Simulation summary

[r2SCAN] In2Ti10N9 (R-3m): bulk modulus K = 217 GPa
[r²SCAN+rVV10] K2BeTiO4 (Pca21): computed bandgap energy = 5.18 eV
[r²SCAN+rVV10] Ge9As (R3m): bulk modulus K = 67 GPa
[r2SCAN] H1 Ir1 O2 (R-3m): crystal density = 9.94 g/cm^3, formation energy with respect to competing phases = 153 meV/atom, E_coh per atom = 4.56 eV atom⁻¹
[the study of doping limits (r²SCAN, against HSE06's band edges)] O5 Rb2 Ti2 (C2/m): lowest Fermi level attainable by p-type doping, referenced to the VBM = 1.07 eV, n-type pinning energy below the CBM = -0.06 eV
[r2SCAN] Al2 F7 P2 Zr2 (I4/mmm): enthalpy of formation = -3.13 eV atom⁻¹
[r2SCAN] antiperovskite Co₃AlC(110) slab: surface formation energy = 2.51 J/m^2
[r2SCAN] Ni (Fm-3m), (111) surface: O adsorption energy (r2SCAN) = 0.04 eV
[r2SCAN] Al1 Cr4 Ni1 Te8 (F-43m): magnetic moment per atom = 0.80 μB/atom
[r2SCAN] C40 TaSi₂(0001) slab (P6₄22): E_vac − EF = 4.21 eV; vs observed: TaSi2 (P6222): work function 4.71 eV (298 K)
[r2SCAN] Mg2 O5 Zn3(130) slab (Pna2₁): surface formation energy = 1.27 J/m^2
[r2SCAN] Na2 O24 Sr10 Zn12 (P1): average volume per atom = 13.7 Å³/atom
[r2SCAN] Na2 O3 Ti1 (Cmc2₁): enthalpy of formation = -2.63 eV atom⁻¹; vs observed: Na2 O3 Ti1 (cubic, Fm-3m): formation enthalpy -1552.7 kJ/mol (298 K)
[r²SCAN+rVV10] Cd1 Hg1 K4 Te2 (R-3m): enthalpy of formation = -0.81 eV atom⁻¹
[r2SCAN] Co3S4 (Fd-3m): crystal density = 4.81 g/cm^3, formation energy with respect to competing phases = -43 meV/atom, E_coh per atom = 4.25 eV atom⁻¹; vs observed: density 4.8 g/cm³ (linnaeite)
[r2SCAN] Cu1 Hg7 Ta24 Ti8(001) slab (P4mm): surface formation energy = 1.04 J/m^2